| Formula | Symmetry | Case | Theory | Result |
|---|---|---|---|---|
| trigonal NiBe3 | P3m1 | - | anisotropic Eliashberg theory in r2SCAN | superconducting transition temperature from anisotropic Eliashberg theory in r2SCAN, including any correction for spin-orbit coupling 0.0 K |
| orthorhombic SrCdO2 | Pnma | - | r2SCAN | crystal density 6.37 g cm⁻³; signed distance to the hull of all other phases (positive above) -7 meV/atom; cohesive energy of the solid 4.26 eV/atom |
| cubic NaMg3NbAs4 | P-43m | - | r2SCAN | magnetic moment per atom 0.00 μB per atom |
| monoclinic Pd3SnO8 | P21/c | - | r2SCAN | atomic volume 10.9 Å³/atom |
| trigonal PtSb2Te5 | P-3m1 | - | r2SCAN+rVV10 | atomic volume 30.0 Å³/atom |
| tetragonal AgMg2InTe4 | I-42m | - | HSE06 | theoretical band gap Eg 2.06 eV |
| SbAsTe3 | R3m | (0001) surface | r2SCAN+rVV10 | E_surf 0.18 J/m2 |
| orthorhombic Ni2(TeO3)F2 | Pnma | temperature: 300 | r2SCAN+U | 4-phonon to total scattering rate ratio τ_4ph⁻¹/τ_tot⁻¹ for heat-carrying modes (phonon BTE, r2SCAN+U, 300 K) 3.7 %; r2SCAN+U BTE phonon MFP at 50% thermal conductivity accumulation at 300 K 35.0 nm |